Computed values

orthorhombic barium orthogermanate [Pna21]
functional: r2SCAN meta-GGA
energy spacing of the two uppermost valence bands: 0.00 eV

cubic V-Mn-Co-Ga compound V2MnCo3Ga2 [Pn-3m]
functional: r2SCAN meta-GGA
computed bandgap energy: 0.00 eV

monoclinic Ra4SiI4 [C2/m]
functional: r2SCAN+rVV10
average Bader charge of Ra: 1.38 e
average Bader charge of Si: -2.22 e
average Bader charge of I: -0.82 e

tetragonal titanium niobium germanide Ti2NbGe2 [P4/mbm]
functional: r2SCAN meta-GGA
perceptual lightness L*: 76
CIELAB a* (+ red, − green): 1
b*: 2
C* (CIELAB color): 2